{"formula": "In2Ga2SSe3", "sg": "P3m1", "xc": "rVV10", "hole mass (harmonic mean over directions) [m_e]": 0.123}
{"formula": "Ta2Nb2CN2", "sg": "Pmm2", "case": "2 + 2 superlattice", "xc": "PET-OMat-S (machine-learned potential)", "shear modulus (Hill average) [GPa]": 158.2, "Young's modulus (Hill average) [GPa]": 398.7}
{"formula": "KNaTaNbO6", "sg": "R3", "case": "1 + 1 superlattice", "xc": "PBE", "volume [Å³/atom]": 12.9}
{"formula": "GaS", "case": "sheet, two layers, turned 180°, S over S", "xc": "PBE+D3", "electron affinity [eV]": 3.59}
{"formula": "cubic SrNaIn₂", "sg": "Fm-3m", "xc": "PBE", "volume [Å³/atom]": 30.6}
{"formula": "monoclinic ordered In₀.₅Ga₀.₅AlO₃", "sg": "Cm", "case": "(1,1) superlattice", "xc": "optB86b-vdW", "remark": "doubtful: it includes the strain energy of another functional's geometry", "formation energy [eV/atom]": -2.53}
{"formula": "WSeTe", "case": "nanosheet, parallel-stacked bilayer, Te on top of Se", "xc": "vdW-DF-C09", "remark": "doubtful", "electron affinity [eV]": 4.74}
{"formula": "MoSeTe", "case": "nanosheet, double layer, 180° relative rotation, Te facing a hollow of the other layer", "xc": "r2SCAN", "remark": "doubtful", "electron affinity [eV]": 4.97}